{"formula": "Sn2GePb5", "sg": "Cmm2", "xc": "DFT-r2SCAN", "density of states within about 0.2 eV of the Fermi level [states/eV per atom]": 0.197}
{"formula": "WTi2Ru5", "sg": "Fmm2", "case": "on the lattice of WMo2Ru5", "xc": "DFT-PBEsol", "density of states within about 0.2 eV of the Fermi level [states/eV per atom]": 1.130}
{"formula": "TiAg2", "sg": "Cmmm", "xc": "rSCAN", "density of states within about 0.2 eV of the Fermi level [states/eV per atom]": 0.656, "spin polarisation near the Fermi level [%]": 23.24, "largest spin moment on one atom [μB]": 1.278}
{"formula": "LaRu2B2", "sg": "Fddd", "xc": "HISS", "density of states within about 0.2 eV of the Fermi level [states/eV per atom]": 0.235}
{"formula": "ordered Sn0.125Ge0.125Si0.75", "sg": "R3", "xc": "GFN1-xTB (tight binding)", "density of states within about 0.2 eV of the Fermi level [states/eV per atom]": 0.193}
{"formula": "TiTaCo2Si2", "sg": "Amm2", "xc": "DFT-PBEsol", "density of states within about 0.2 eV of the Fermi level [states/eV per atom]": 0.772, "shear modulus (Hill average) [GPa]": 37.37, "Young's modulus (Hill average) [GPa]": 105.5, "Poisson's ratio (Hill average)": 0.412, "longitudinal speed of sound in a polycrystal [km/s]": 5.353, "transverse speed of sound in a polycrystal [km/s]": 2.072}
{"formula": "ordered Hf0.5Ti0.5Au", "sg": "P4mm", "xc": "DFT-r2SCAN", "density of states within about 0.2 eV of the Fermi level [states/eV per atom]": 0.489, "mean Fermi velocity [10⁵ m/s]": 4.609, "Drude plasma energy (mean over directions) [eV]": 4.114, "Drude plasma energy (in the basal plane) [eV]": 4.438, "Drude plasma energy (along c) [eV]": 3.373, "resistivity times mean free path, ρλ (mean over directions) [10⁻¹⁶ Ω m²]": 14.68}
{"formula": "cubic BaOsO3", "case": "at 4 GPa", "xc": "DFT-r2SCAN", "density of states within about 0.2 eV of the Fermi level [states/eV per atom]": 0.793}